Computed values

DFT-r2SCAN gives a neutral H interstitial in La2Pt2Au (space group P4/mbm) (30-atom cell) a maximum host-atom displacement of 0.100 Å.